{"formula": "amorphous InGaZnO4 (cooled at 270 K/ps)", "case": "Zn atom (bonded to 4 O; 2.67 Å from the defect) at an O vacancy holding one H (charge -1; as H on metal; the missing O was bonded to 1 In, 1 Ga and 2 Zn; nearest metals Ga at 1.9 Å, In at 2.2 Å, Zn at 2.2 Å, Zn at 2.7 Å and Zn at 3.6 Å)", "xc": "HSE06 on r2SCAN geometries", "remark": "such values missed their lab check; a learned potential made the glass; it may ionize in a larger cell; metals trap two of the electrons, and in HSE06 such forms are almost never as stable as charge +1", "quadrupole coupling C_Q of ⁶⁷Zn [MHz]": -34.4}